Simulation summary

ordered Hf0.5Zr0.5O2 in Pc, V_O, polar orthorhombic phase, Hf and Zr in alternate (001) planes, charge -1, spin 1/2, on the O site with 2 Hf and 2 Zr at a mean 2.19 Å, about C1 symmetry, nucleus: Hf with 7 O at 2.04 to 2.23 Å, 3.93 Å from the atom with the most spin
functional: PBEsol on HSE06 geometries
remark: hardly checked against measurements for such a metal; the isotropic part lacks core polarization
¹⁷⁷Hf isotropic hyperfine parameter a_iso: 7.49 MHz
axial part (A∥ − A_iso)/2 of the ¹⁷⁷Hf hyperfine tensor: 0.35 MHz

HfO2 in Pca21, vacancy of O next to a vacancy of O, charge +1, spin 1/2, on the O site with 3 Hf at a mean 2.10 Å and the O site with 4 Hf at a mean 2.18 Å, about C1 symmetry, nucleus: Hf with 6 O at 2.04 to 2.22 Å, 6.5 Å from the atom with the most spin
functional: PBEsol on HSE06 geometries
remark: hardly checked against measurements for such a metal; the electron may be partly the host's own; the orbital term is left out, and may be large; the isotropic part lacks core polarization
¹⁷⁷Hf isotropic hyperfine parameter a_iso: 37.8 MHz
axial part (A∥ − A_iso)/2 of the ¹⁷⁷Hf hyperfine tensor: 4.87 MHz

HfSiO4 in I41/amd, vacancy of O next to interstitial H, charge -2, spin 1/2, about C1 symmetry, nucleus: Hf with 1 H at 1.86 Å and 6 O at 2.20 to 2.64 Å, with the most spin
functional: r2SCAN on HSE06 geometries
remark: hardly checked against measurements for such a metal; the orbital term is left out, and may be large; the isotropic part lacks core polarization
¹⁷⁷Hf isotropic hyperfine parameter a_iso: -38.0 MHz
axial part (A∥ − A_iso)/2 of the ¹⁷⁷Hf hyperfine tensor: -7.82 MHz